bare rutile GeO2(110), recoil ejection of Ge from the surface, kick along the outward normal to the Ge atom, which has 5 Ge-O bonds to the surface and lies 1.48 Å below the highest atom, 1.07 nm² cell at 0 K; r2SCAN meta-GGA; mean length of its Ge-O bonds to the surface (before the kick): 1.86 Å; Bader charge of the kicked Ge (before the kick): 2.34 e; mean Bader charge of the O bonded to it (before the kick): -1.18 e